Calculated properties

rev-vdW-DF2 predicts that adsorbed F atom on N-precovered Ru(0001), N precoverage 5.9 × 10¹⁴ cm⁻² (slab area 1.02 × 10⁻¹⁴ cm² per cell) has a shortest adsorbate-to-substrate F–Ru bond distance of 1.93 Å.